DFT results

According to r²SCAN, GeO₈SiSn₂ (space group C2/m) has an E_f of -2.0 eV/atom.
Experiment gives CdSe (wurtzite, P63mc) a zone-centre TO phonon of 166.5 cm⁻¹ (single crystal, A1). At the r²SCAN level, CdSe (space group Fm3̄m) (remark: without LO-TO splitting) shows a highest Γ-point phonon frequency of 92 1/cm.
In the lab, unstrained AlCuTe2 (chalcopyrite, I-42d) shows a = 5.976, c = 11.8 Å (298 K) and a density of 5.5 g/cm³. According to HSE, AlCuTe₂ (space group I4̄2d) ((001) biaxial strain, ε = -2.4%) has a cell parameter a of 5.924 Å, a cell parameter along the c axis of 12.33 Å, a crystallographic density Dx of 5.308 g cm⁻³, an avg. NN distance rNN of 2.591 Å, a smallest first-neighbour distance of aluminum of 2.619 Å and a distance from Al to its farthest first-shell neighbor of 2.619 Å.
At the GGA-PBEsol level, In5PAs3Sb (space group Imm2) shows a Debye characteristic temperature from elastic data of 233.6 K.